Calculated properties

Compound  Space group  System  Functional  Remark  Result
chalcopyrite cadmium germanium phosphide  -  -1.5% strain applied along the [100] axis  r²SCAN  -  E(ε) − E(0) 1.195 meV atom⁻¹; axial stress under uniaxial loading (tensile positive) -1.093 GPa
rock salt lead selenide  Fm-3m  +1% strain applied along the [110] axis  rev-vdW-DF2  -  E(ε) − E(0) 0.469 meV atom⁻¹; axial stress under uniaxial loading (tensile positive) 0.535 GPa
ruthenium tetroxide (RuO4)  C2/c  under biaxial strain of +0.75% in the (100) plane  r²SCAN+D3(BJ)  -  E(ε) − E(0) -0.077 meV atom⁻¹; average in-plane stress (σ_xx + σ_yy)/2 (tensile > 0) 0.226 GPa
WNbAl10 intermetallic  P312  uniaxial ε_[0001] = -3%, ε_⊥ = 0  PBEsol  -  E(ε) − E(0) 12.27 meV atom⁻¹; axial stress under uniaxial loading (tensile positive) -8.531 GPa
zirconium titanium nitride (ZrTiN2)  P4/mmm  +3% strain applied along the [001] axis  PET-MAD-S 1.6 (machine-learned potential)  -  E(ε) − E(0) 13.21 meV atom⁻¹; axial stress under uniaxial loading (tensile positive) 12.46 GPa
Ni3Ag3Al2 intermetallic  Pmm2  +2% biaxial (001) strain at constant perpendicular cell length  EAM (force field)  -  E(ε) − E(0) 8.707 meV atom⁻¹; average in-plane stress (σ_xx + σ_yy)/2 (tensile > 0) 4.411 GPa
YCd2 intermetallic  P6/mmm  +4.5% biaxial (11-20) strain at constant perpendicular cell length  PET-MAD-S 1.6 (machine-learned potential)  -  E(ε) − E(0) 36.16 meV atom⁻¹; average in-plane stress (σ_xx + σ_yy)/2 (tensile > 0) 4.806 GPa
MgZr2TiBi2  Immm  +2% biaxial strain in the (001) plane, other dimensions held  MACE-MPA-0 (machine-learned potential)  doubtful: it relaxed to a cell whose proportions differ from the given one's by over 8%  E(ε) − E(0) 9.879 meV atom⁻¹; average in-plane stress (σ_xx + σ_yy)/2 (tensile > 0) 3.270 GPa
ZrGe2SiO8  C2  under biaxial strain of -3% in the (001) plane  SevenNet-l3i5 (machine-learned potential)  -  E(ε) − E(0) 2.753 meV atom⁻¹; average in-plane stress (σ_xx + σ_yy)/2 (tensile > 0) -0.794 GPa
cesium copper chloride (CsCu2Cl3)  Cmcm  under biaxial strain of +4.5% in the (001) plane  r²SCAN  -  E(ε) − E(0) 3.980 meV atom⁻¹; average in-plane stress (σ_xx + σ_yy)/2 (tensile > 0) 0.641 GPa
HfPtSi  Pnma  -3% uniaxial strain along [001]  PBEsol  -  E(ε) − E(0) 14.64 meV atom⁻¹; axial stress under uniaxial loading (tensile positive) -9.986 GPa
wurtzite gallium phosphide  -  +1.6% biaxial (10-10) strain at constant perpendicular cell length  GFN1-xTB (tight binding)  -  E(ε) − E(0) 5.767 meV atom⁻¹; average in-plane stress (σ_xx + σ_yy)/2 (tensile > 0) 2.473 GPa
CoAg intermetallic  P-6m2  under biaxial strain of -1% in the (11-20) plane  PBEsol  doubtful  E(ε) − E(0) 2.227 meV atom⁻¹
indium gallium oxide (In3GaO6)  R3  +1.2% strain applied along the [0001] axis  PET-MAD-S 1.6 (machine-learned potential)  -  E(ε) − E(0) 1.032 meV atom⁻¹; axial stress under uniaxial loading (tensile positive) 2.311 GPa
Ga7As6Sb  I-4m2  under biaxial strain of +0.8% in the (001) plane  PET-OMat-S (machine-learned potential)  -  E(ε) − E(0) 0.916 meV atom⁻¹; average in-plane stress (σ_xx + σ_yy)/2 (tensile > 0) 0.735 GPa
W3NbS4Te4  P3m1  +2.4% biaxial strain in the (0001) plane, other dimensions held  PBE+D3(BJ)  -  E(ε) − E(0) 14.44 meV atom⁻¹; average in-plane stress (σ_xx + σ_yy)/2 (tensile > 0) 4.635 GPa
Sn2GeSi  C2/m  under biaxial strain of +1.5% in the (100) plane  LDA  -  E(ε) − E(0) 4.996 meV atom⁻¹; average in-plane stress (σ_xx + σ_yy)/2 (tensile > 0) 1.970 GPa
CuAu-I AlGaAs2  -  +3% strain applied along the [100] axis  GFN1-xTB (tight binding)  -  E(ε) − E(0) 4.548 meV atom⁻¹; axial stress under uniaxial loading (tensile positive) 2.059 GPa
CrAl5 intermetallic  P6_322  under biaxial strain of -1.5% in the (0001) plane  MACE-MPA-0 (machine-learned potential)  -  E(ε) − E(0) 4.086 meV atom⁻¹; average in-plane stress (σ_xx + σ_yy)/2 (tensile > 0) -3.121 GPa
Mg4Se3Te  P3m1  -0.8% strain applied along the [1-100] axis  PET-MAD-S 1.6 (machine-learned potential)  -  E(ε) − E(0) 0.272 meV atom⁻¹; axial stress under uniaxial loading (tensile positive) -0.373 GPa
Ti3Pt3GeSi2  P-62m  +2% biaxial strain in the (0001) plane, other dimensions held  PBEsol  -  E(ε) − E(0) 15.09 meV atom⁻¹; average in-plane stress (σ_xx + σ_yy)/2 (tensile > 0) 8.205 GPa
aluminum indium nitride (Al3InN4)  P6_3mc  under biaxial strain of +2% in the (0001) plane  PBEsol  -  E(ε) − E(0) 10.41 meV atom⁻¹; average in-plane stress (σ_xx + σ_yy)/2 (tensile > 0) 7.098 GPa
NaCl-type lanthanum antimonide  -  under biaxial strain of +1% in the (001) plane  PBEsol  -  E(ε) − E(0) 2.831 meV atom⁻¹; average in-plane stress (σ_xx + σ_yy)/2 (tensile > 0) 1.469 GPa
4H-zinc sulphide  P6_3mc  -4.5% biaxial (0001) strain at constant perpendicular cell length  revPBE+D3(BJ)  -  E(ε) − E(0) 53.28 meV atom⁻¹
Al3NO3  R-3m  +2% strain applied along the [0001] axis  PBEsol  -  E(ε) − E(0) 4.875 meV atom⁻¹; axial stress under uniaxial loading (tensile positive) 8.816 GPa
C  -  sheet, -1.6% biaxial strain in its plane  SCAN  -  E(ε) − E(0) 19.31 meV atom⁻¹; average in-plane stress (tensile positive) -7.526 N/m
ZrSe3  P21/m  -1% uniaxial strain along [010]  GFN1-xTB (tight binding)  -  E(ε) − E(0) 0.673 meV atom⁻¹; axial stress under uniaxial loading (tensile positive) -0.952 GPa
yttrium scandium aluminum nitride (YScAlN3)  Imm2  uniaxial ε_[001] = +3.6%, ε_⊥ = 0  PET-OMat-S (machine-learned potential)  -  E(ε) − E(0) 17.43 meV atom⁻¹; axial stress under uniaxial loading (tensile positive) 12.59 GPa
Zn3CdSe2Te2  Pm  under biaxial strain of +1.2% in the (001) plane  r²SCAN  -  E(ε) − E(0) 2.212 meV atom⁻¹; average in-plane stress (σ_xx + σ_yy)/2 (tensile > 0) 1.154 GPa
cadmium zinc oxide (CdZn3O4)  Cm  +3.6% biaxial (001) strain at constant perpendicular cell length  PBEsol  doubtful  E(ε) − E(0) 24.02 meV atom⁻¹
Ag5PS4Cl2  Amm2  under +1.12% shear between [001] and [100]  PET-MAD-S 1.6 (machine-learned potential)  -  E(ε) − E(0) 0.115 meV atom⁻¹; shearing stress (τ) 0.136 GPa
CoNi2 intermetallic  P-3m1  under +4.5% shear between [1-100] and [0001]  PET-OMat-S (machine-learned potential)  -  E(ε) − E(0) 5.301 meV atom⁻¹; shearing stress (τ) 3.406 GPa